Computed values

[r²SCAN on HSE06 geometries] alpha-quartz O₂Si, Ag_Si, charge +1, spin 1, about C1 symmetry, nucleus: O with 1 Si at 1.70 Å and 1 Ag at 2.23 Å, with the most spin (remark: a lower, rearranged state exists; may be spin-contaminated): ¹⁷O NQCC = -12.7 MHz, spin-up minus spin-down electron count in the atom's Voronoi cell = 0.875 electrons
[r²SCAN on HSE06 geometries] HfZrO4 (Pc), Ta on Hf's site next to Y on Zr's site, polar orthorhombic phase, Hf and Zr in alternate (001) planes, charge +1, spin 1/2, about C1 symmetry, nucleus: O with 2 Hf at 2.11 to 2.16 Å, 1 Y at 2.38 Å and 1 O at 2.39 Å, with the most spin (remark: a lower, rearranged state exists): ¹⁷O NQCC = -9.47 MHz, spin-up minus spin-down electron count in the atom's Voronoi cell = 0.577 electrons
[r²SCAN on HSE06 geometries] monoclinic Ga₂O₃, Be_Ga, charge +1, spin 1, on the Ga site with 4 O at a mean 1.84 Å, about C1 symmetry, nucleus: O with 3 Ga at 1.87 to 1.99 Å, 4.65 Å from the atom with the most spin (remark: a lower, rearranged state exists): ¹⁷O NQCC = 1.18 MHz, spin-up minus spin-down electron count in the atom's Voronoi cell = 0.236 electrons
[HSE06] HfO₄Si (I4₁/amd, No. 141), (N_O + Si_Hf) complex, charge 0, spin 1/2, about Cs symmetry, nucleus: O with 1 Si at 1.63 Å and 2 Hf at 2.11 to 2.27 Å, 2.92 Å from the atom with the most spin, mean of 2 alike (remark: the sign means little, as η is near 1): ¹⁷O NQCC = -2.84 MHz, quadrupole asymmetry parameter = 0.91
[r²SCAN on HSE06 geometries] tetragonal GeO₂, (Al_Ge + Al_Ge) complex, charge -1, spin 1/2, about Cs symmetry, nucleus: O with 1 Ge at 1.97 Å and 2 Al at 1.97 to 2.01 Å, with the most spin: ¹⁷O NQCC = -6.73 MHz, spin-up minus spin-down electron count in the atom's Voronoi cell = 0.575 electrons
[r²SCAN on HSE06 geometries] polar orthorhombic HfO₂ (Pca2₁, No. 29), (Ti_Hf + Vac_O) complex, charge +1, spin 1/2, on the O site with 4 Hf at a mean 2.18 Å, about C1 symmetry, nucleus: O with 2 Hf at 2.03 to 2.09 Å and 1 Ti at 2.04 Å, 2.04 Å from the atom with the most spin (remark: the electron may be partly the host's own): ¹⁷O NQCC = 1.38 MHz, spin-up minus spin-down electron count in the atom's Voronoi cell = 0.014 electrons
[r²SCAN on HSE06 geometries] wurtzite OZn (P6₃mc, No. 186), Ir_Zn, charge +2, spin 1/2, about Cs symmetry, nucleus: O with 4 Zn at 1.93 to 1.98 Å, 4.87 Å from the atom with the most spin, mean of 2 alike (remark: sensitive to the k-mesh): ¹⁷O NQCC = -0.46 MHz, spin-up minus spin-down electron count in the atom's Voronoi cell = 0.003 electrons
[r²SCAN on HSE06 geometries] zircon (O₄SiZr), (Al_Si + Hᵢ) complex, charge -1, spin 1/2, about C1 symmetry, nucleus: O with 1 Si at 1.60 Å and 2 Zr at 2.19 to 2.20 Å, 2.19 Å from the atom with the most spin (remark: this charge is never the stable one; the sign means little, as η is near 1): ¹⁷O NQCC = -2.49 MHz
[PBEsol on HSE06 geometries] monoclinic ZrO2 (P21/c), Al on Zr's site next to Cl on O's site, charge +1, spin 1/2, on the O site with 3 Zr at a mean 2.09 Å, about C1 symmetry, nucleus: O with 1 Al at 1.97 Å and 3 Zr at 2.18 to 2.60 Å, 2.65 Å from the atom with the most spin (remark: this charge is never the stable one; the sign means little, as η is near 1): ¹⁷O NQCC = 1.51 MHz
[r²SCAN on HSE06 geometries] rutile O₂Ti (P4₂/mnm, No. 136), Cr_Ti, charge 0, spin 1, about C2 symmetry, nucleus: O with 1 Cr at 1.76 Å and 2 Ti at 2.09 Å, 1.76 Å from the atom with the most spin: ¹⁷O NQCC = 2.46 MHz, spin-up minus spin-down electron count in the atom's Voronoi cell = -0.085 electrons
[r²SCAN on HSE06 geometries] alpha-Al2O3 (R-3c), Hf on Al's site next to interstitial O, charge 0, spin 1/2, about C1 symmetry, nucleus: O with 3 Al at 1.84 to 1.98 Å and 1 O at 1.88 Å, with the most spin (remark: this charge is never the stable one): ¹⁷O NQCC = -6.13 MHz, spin-up minus spin-down electron count in the atom's Voronoi cell = 0.509 electrons
[r²SCAN on HSE06 geometries] antiferrodistortive O₃SrTi, (Mg_Ti + Hᵢ) complex, charge 0, spin 1/2, about C1 symmetry, nucleus: O with 2 Ti at 1.95 to 1.98 Å and 3 Sr at 2.61 to 2.77 Å, 2.68 Å from the atom with the most spin (remark: this charge is never the stable one; some of the distortion may be the host's own): ¹⁷O NQCC = -1.29 MHz, spin-up minus spin-down electron count in the atom's Voronoi cell = 0.067 electrons
[r²SCAN on HSE06 geometries] bixbyite In2O3 (Ia-3), As on O's site, charge +2, spin 1/2, about C1 symmetry, nucleus: O with 1 As at 1.79 Å and 2 In at 2.23 to 2.24 Å, 1.79 Å from the atom with the most spin (remark: this charge is never the stable one): ¹⁷O NQCC = -6.97 MHz, spin-up minus spin-down electron count in the atom's Voronoi cell = 0.085 electrons